Simulation summary

We ran BLYP on Hf3Ir3Co3Al2In (space group Imm2, #44) (remark: doubtful: it includes the strain energy of another functional's geometry) and found that its mixing enthalpy with respect to F-43m HfIrCoAl and F-43m HfIrCoIn is 1.779 meV per atom.